When Mg5Ga2 [Ibam] is calculated with r²SCAN, the shear elastic modulus is 28 GPa and the elastic modulus is 71 GPa.